DFT results

monoclinic Ba₂Pd₆ZnBi (C2/m) by r²SCAN → magnitude of the Zn quadrupole coupling constant 31.9 MHz, highest nuclear quadrupole resonance frequency of zinc 9.55 MHz, electric field gradient V_zz at Bi -21.3 ×10²¹ V/m², (V_xx − V_yy)/V_zz at the Bi site 0.01, magnitude of the Bi quadrupole coupling constant 218 MHz, highest nuclear quadrupole resonance frequency of bismuth 36.3 MHz
CaTiMo(PO4)3 (R3c) by r2SCAN+U → magnitude of the Ti quadrupole coupling constant 2.30 MHz, highest nuclear quadrupole resonance frequency of titanium 0.492 MHz, electric field gradient V_zz at Mo 2.27 ×10²¹ V/m², (V_xx − V_yy)/V_zz at the Mo site 0.00, magnitude of the Mo quadrupole coupling constant 1.21 MHz, highest nuclear quadrupole resonance frequency of molybdenum 0.363 MHz
NaVF3 (Pnma) by r2SCAN+U → magnitude of the V quadrupole coupling constant 0.488 MHz, highest nuclear quadrupole resonance frequency of vanadium 0.104 MHz
hexagonal BaPd₃Zn₂ (P6/mmm) by r²SCAN → magnitude of the Pd quadrupole coupling constant 173 MHz, highest nuclear quadrupole resonance frequency of palladium 51.9 MHz, electric field gradient V_zz at Zn -7.42 ×10²¹ V/m², (V_xx − V_yy)/V_zz at the Zn site 0.00, magnitude of the Zn quadrupole coupling constant 21.9 MHz, highest nuclear quadrupole resonance frequency of zinc 6.56 MHz
orthorhombic BaSrAgIn (Amm2) by r²SCAN → magnitude of the In quadrupole coupling constant 164 MHz, highest nuclear quadrupole resonance frequency of indium 26.2 MHz
SrMg2Al2 (I4/mmm) by r²SCAN → magnitude of the Mg quadrupole coupling constant 2.05 MHz, highest nuclear quadrupole resonance frequency of magnesium 0.615 MHz, electric field gradient V_zz at Al -0.98 ×10²¹ V/m², (V_xx − V_yy)/V_zz at the Al site 0.00, magnitude of the Al quadrupole coupling constant 3.46 MHz, highest nuclear quadrupole resonance frequency of aluminum 1.04 MHz
tetragonal BiCu₂AlSe₄ (I4̄2m) by r2SCAN+rVV10 → magnitude of the Cu quadrupole coupling constant 1.32 MHz, highest nuclear quadrupole resonance frequency of copper 0.659 MHz, electric field gradient V_zz at Al -1.01 ×10²¹ V/m², (V_xx − V_yy)/V_zz at the Al site 0.00, magnitude of the Al quadrupole coupling constant 3.58 MHz, highest nuclear quadrupole resonance frequency of aluminum 1.07 MHz
hexagonal BaAlGe (P6₃/mmc) by r²SCAN → magnitude of the Ge quadrupole coupling constant 3.79 MHz, highest nuclear quadrupole resonance frequency of germanium 0.632 MHz
tetragonal ZrTi₂PdO (I4/mcm) by r²SCAN → magnitude of the Ti quadrupole coupling constant 10.2 MHz, highest nuclear quadrupole resonance frequency of titanium 2.14 MHz, electric field gradient V_zz at O 1.34 ×10²¹ V/m², (V_xx − V_yy)/V_zz at the O site 0.00, magnitude of the O quadrupole coupling constant 0.831 MHz, highest nuclear quadrupole resonance frequency of oxygen 0.249 MHz
orthorhombic CsSb(SO₄)₂ (P2₁2₁2₁) by r²SCAN → magnitude of the Sb quadrupole coupling constant 320 MHz, highest nuclear quadrupole resonance frequency of antimony 95.7 MHz
tetragonal PtScTaO₆ (P4₂nm) by r²SCAN → magnitude of the Ta quadrupole coupling constant 963 MHz, highest nuclear quadrupole resonance frequency of tantalum 185 MHz
PbCd2Ni6Te3O18 (P63/m) by r2SCAN+U → magnitude of the Ni quadrupole coupling constant 8.91 MHz, highest nuclear quadrupole resonance frequency of nickel 4.53 MHz, electric field gradient V_zz at Te 1.80 ×10²¹ V/m², (V_xx − V_yy)/V_zz at the Te site 0.71
monoclinic ordered NaGaTe₁.₅S₀.₅ (C2) by r2SCAN+rVV10 → magnitude of the Ga quadrupole coupling constant 14.3 MHz, highest nuclear quadrupole resonance frequency of gallium 7.27 MHz, electric field gradient V_zz at S -10.4 ×10²¹ V/m², (V_xx − V_yy)/V_zz at the S site 0.88, magnitude of the S quadrupole coupling constant 17.5 MHz, highest nuclear quadrupole resonance frequency of sulfur 9.82 MHz
tetragonal Ti₄MnCo (P4/mmm) by r²SCAN → magnitude of the Co quadrupole coupling constant 10.3 MHz, highest nuclear quadrupole resonance frequency of cobalt 2.21 MHz
triclinic C₁₃H₁₉Cl₂NO (P1̄) by r2SCAN+rVV10 → magnitude of the N quadrupole coupling constant 1.38 MHz, highest nuclear quadrupole resonance frequency of nitrogen 1.32 MHz
rhombohedral TbCoH₆ (R3̄m) by r²SCAN → magnitude of the H quadrupole coupling constant 0.076 MHz, highest nuclear quadrupole resonance frequency of hydrogen 0.065 MHz
tetragonal ZnAl₂ (I4/mmm) by r²SCAN → magnitude of the Al quadrupole coupling constant 0.639 MHz, highest nuclear quadrupole resonance frequency of aluminum 0.192 MHz
RbCd4As2P (R-3m) by r2SCAN+rVV10 → magnitude of the As quadrupole coupling constant 28.1 MHz, highest nuclear quadrupole resonance frequency of arsenic 14.1 MHz, electric field gradient V_zz at P -3.64 ×10²¹ V/m², (V_xx − V_yy)/V_zz at the P site 0.00
monoclinic NaSrMnBr₅ (C2/c) by r2SCAN+U+rVV10 → magnitude of the Sr quadrupole coupling constant 27.7 MHz, highest nuclear quadrupole resonance frequency of strontium 4.27 MHz, electric field gradient V_zz at Mn 1.01 ×10²¹ V/m², (V_xx − V_yy)/V_zz at the Mn site 0.84, magnitude of the Mn quadrupole coupling constant 8.09 MHz, highest nuclear quadrupole resonance frequency of manganese 2.20 MHz
Pd9CuBi2 (P4/mmm) by r²SCAN → magnitude of the Bi quadrupole coupling constant 11.6 MHz, highest nuclear quadrupole resonance frequency of bismuth 1.94 MHz
monoclinic Na₂BaCeCl₈ (P2/m) by r2SCAN+rVV10 → magnitude of the Ba quadrupole coupling constant 41.5 MHz, highest nuclear quadrupole resonance frequency of barium 23.9 MHz
trigonal K₂LiFeH₆ (P3̄m1) by r²SCAN → magnitude of the H quadrupole coupling constant 0.057 MHz, highest nuclear quadrupole resonance frequency of hydrogen 0.046 MHz
tetragonal Hf₂Ni₃PdAl₂ (P4̄m2) by r²SCAN → magnitude of the Pd quadrupole coupling constant 5.87 MHz, highest nuclear quadrupole resonance frequency of palladium 1.76 MHz, electric field gradient V_zz at Al 0.08 ×10²¹ V/m², (V_xx − V_yy)/V_zz at the Al site 0.70, magnitude of the Al quadrupole coupling constant 0.275 MHz, highest nuclear quadrupole resonance frequency of aluminum 0.076 MHz
Cs2CrIF6 (I4/mmm) by r2SCAN+U → magnitude of the Cr quadrupole coupling constant 35.3 MHz, highest nuclear quadrupole resonance frequency of chromium 17.7 MHz, electric field gradient V_zz at I 240 ×10²¹ V/m², (V_xx − V_yy)/V_zz at the I site 0.00, magnitude of the I quadrupole coupling constant 4000 MHz, highest nuclear quadrupole resonance frequency of iodine 1200 MHz